First-principles data

Compound, Space group, experimental value, Functional, Result
HfPSe, Pnma, -, r²SCAN, crystallographic density D_x 6.34 g/cm3; atomization energy per atom 4.99 eV per atom; N(E_F) 0.333 per eV per atom
Cs2PbB6O12, R-3c, -, r2SCAN+rVV10, crystallographic density D_x 4.27 g/cm3; decomposition energy ΔE_d (compound minus competing phases) 25 meV/atom; atomization energy per atom 6.02 eV per atom
Ta2CTe2, P-3m1, -, r²SCAN, crystallographic density D_x 10.21 g/cm3; decomposition energy ΔE_d (compound minus competing phases) 2 meV/atom; atomization energy per atom 6.15 eV per atom; N(E_F) 0.19 per eV per atom
MgMoO₃, P1̄, -, r²SCAN, crystallographic density D_x 5.28 g/cm3; decomposition energy ΔE_d (compound minus competing phases) 46 meV/atom; atomization energy per atom 5.58 eV per atom
RbAcTiO₄, P4/nmm, -, r²SCAN, crystallographic density D_x 6.53 g/cm3; decomposition energy ΔE_d (compound minus competing phases) 16 meV/atom; atomization energy per atom 6.12 eV per atom
Ba₃Mg₄Si₄, I4/mmm, -, PBE, crystallographic density D_x 3.56 g/cm3; decomposition energy ΔE_d (compound minus competing phases) 3 meV/atom; atomization energy per atom 3.09 eV per atom; N(E_F) 0.13 per eV per atom
Rh₄Ga₅, C2/m, -, r²SCAN, crystallographic density D_x 9.67 g/cm3; decomposition energy ΔE_d (compound minus competing phases) 16 meV/atom; atomization energy per atom 4.66 eV per atom; N(E_F) 0.41 per eV per atom
LuInO₃, R3̄, LuInO3 (P63cm): density 8.3 g/cm³, PBEsol, crystallographic density D_x 8.56 g/cm3
Mg₆Rh₄Pt₂Al, I4/mmm, -, r²SCAN, crystallographic density D_x 8.23 g/cm3; decomposition energy ΔE_d (compound minus competing phases) 22 meV/atom; atomization energy per atom 4.34 eV per atom; N(E_F) 0.25 per eV per atom
Ca₃PBrCl₂, P4/mmm, -, PBEsol, crystallographic density D_x 2.73 g/cm3
HgThTe₄, P4/nbm, -, r2SCAN+rVV10, crystallographic density D_x 7.24 g/cm3; decomposition energy ΔE_d (compound minus competing phases) 173 meV/atom; atomization energy per atom 3.49 eV per atom
Rb3VO4, Pmmn, -, r²SCAN, crystallographic density D_x 3.82 g/cm3; decomposition energy ΔE_d (compound minus competing phases) 14 meV/atom; atomization energy per atom 4.62 eV per atom